DFT results

Q: What does r²SCAN give for an In atom (bonded to 5 O at 2.06 to 2.36 Å) in low-density non-crystalline InGaZnO4 (mass density 5.24 g/cm³) (sample 3, generated by quenching, no defect introduced) (remark: such values missed their lab check, which had only other elements; a learned potential made the glass)?
A: The ¹¹⁵In nuclear quadrupole coupling constant (C_Q) is 213 MHz and the asymmetry parameter η of the electric field gradient tensor is 0.61.